crystal & space group & system & method & remark & result \\
\hline
(11-20)-oriented BaMg$_{2}$Au surface & R3m & 4.8 Å slab & DFT (PBEsol) & - & electron work function 2.64 eV \\
In$_{5}$Sn$_{2}$Bi$_{4}$ & P2/m & neutral vacant In site (site 3 of 3), 33-atom host supercell & PBEsol+D3(BJ) & - & DOS near E$_{F}$ (about ±0.4 eV) 0.497 states/eV per atom \\
Zn3CdO8 & R-3 & - & MACE-MPA-0 (machine-learned potential) & - & ΔE$_{f}$ -0.83 eV atom⁻¹ \\
(10-10)-oriented YbNiAl surface & P-62m & 11.4 Å slab & HSEsol & doubtful & DOS near E$_{F}$ (about ±0.2 eV) 0.506 states/eV per atom \\